At the HSE06 level, a (11-20)-oriented surface of BiC2GeTi4 (P-6m2) (6.3 Å film) shows a calculated band gap of 0.00 eV.

At the GGA-PBEsol level, a (110)-oriented surface of AlRu2Sc3 (P4/mmm) (9.1 Å film) shows a calculated band gap of 0.00 eV.

At the HISS level, a (101)-oriented surface of scheelite strontium tungstate (4.9 Å film) shows a calculated band gap of 7.17 eV.

According to LDA, a (11-20)-oriented surface of AlPtY4Zn2 (R-3m) (12.4 Å film) has a calculated band gap of 0.00 eV.

At the HSE06 level, the (100) surface of Zr2Al3 (Fdd2) (7.2 Å film) shows a calculated band gap of 0.00 eV.

At the r²SCAN level, Ag2SSeTe2Y2 (Cm) shows a calculated band gap of 1.91 eV.

According to HSE06, ErPd2Si2 (I4/mmm) has a calculated band gap of 0.00 eV.

According to SCAN, AgCuSi2Zr (F222) has a calculated band gap of 0.00 eV.